Formula  Space group  System  Method  Phonon-limited TCR at 300 K (r2SCAN, including any SOC correction) [% per K]
Ca2PtGe3  P6/mmm  spin-orbit: if heavy  Ziman's formula (on r2SCAN's electron-phonon coupling, with PBEsol's spin-orbit correction)  0.355
TaV2C  Cmcm  -  Ziman's formula (on r2SCAN's electron-phonon coupling, with PBEsol's spin-orbit correction)  0.428
hexagonal BaPtSb  P6̄m2  -  Ziman's formula (on r2SCAN's electron-phonon coupling, with PBEsol's spin-orbit correction)  0.341
cubic Sc₃TlO  Pm3̄m  -  Ziman's formula (on r2SCAN's electron-phonon coupling, with PBEsol's spin-orbit correction)  0.393
cubic Pt₇Cu  Fm3̄m  -  Ziman's formula (on r2SCAN's electron-phonon coupling, with PBEsol's spin-orbit correction)  0.348
rhombohedral Y₄Mg₃Sn  R3̄m  -  Ziman's formula (on r2SCAN's electron-phonon coupling, with PBEsol's spin-orbit correction)  0.354
MgPd2Sn2  P-3m1  spin-orbit: if heavy  Ziman's formula (on r2SCAN's electron-phonon coupling, with PBEsol's spin-orbit correction)  0.351
Hf2MoTl  P4/mmm  -  Ziman's formula (on r2SCAN's electron-phonon coupling, with PBEsol's spin-orbit correction)  0.351